Simulation summary

When Ca₃BaO₄ in Pm-3m, #221 (constrained to the SrCa₃O₄ lattice) is calculated with PBEsol (remark: doubtful: two programs disagree under PBEsol), the K0 is 148 GPa.

When Ru₃Ni₂ in Immm, #71 is calculated with r²SCAN, the K0 is 286 GPa.

When rhombohedral FeLaO₃ ([11-20] axis strained uniaxially by +2%) is calculated with HSE06 (remark: doubtful: the cells may differ in a second way, such as a distortion that only some of them made, so their differences needn't come from the stated change), the net magnetic moment μ is 1.00 Bohr magnetons per atom. When unstrained FeLaO3 (orthorhombic perovskite, Pnma) is measured, the saturation moment per atom is 0.0088 μB (single crystal, in a saturating field, weak ferromagnetic moment of canted antiferromagnet).

We ran HSE06+D3 on Bi₆Se₄S₂Te₃ in C2/m, #12 and found that its V/N is 30.4 Å³/atom.

We ran HSE06 on TlInF₆ in R-3, #148 and found that its theoretical smallest direct gap is 4.679 eV.

We ran r²SCAN on Cu₄KRbCl₄I₂ in Pm, #6 and found that its V/N is 26.3 Å³/atom.

We ran mBEEF on Sn₄CoAuPd₂ in P-3m1, #164 and found that its mean density of states in a window of roughly ±0.2 eV centred on EF is 0.513 states/eV per atom.

When Zr₂HfS₅Te in P1, #1 is calculated with HSE06+D3, the V/N is 24.9 Å³/atom.

When MnAuF6 in R-3 is calculated with r²SCAN, the net magnetic moment μ is 0.50 Bohr magnetons per atom.

When Ag₃Rb₂KO₆ in P2/m, #10 is calculated with MACE-MPA-0 (machine-learned potential), the V/N is 18.0 Å³/atom.

When Al₃Fe₅ in Cmmm, #65 is calculated with PBEsol+DMFT, the largest local d moment surviving at long times in the paramagnet is 2.067 Bohr magnetons and the largest instantaneous d-shell magnetic moment is 2.442 Bohr magnetons.

When B₆As₅Sb in Pm, #6 ((100) plane strained biaxially by -3%, remaining dimensions unchanged) is calculated with sX-LDA, the theoretical smallest direct gap is 1.206 eV.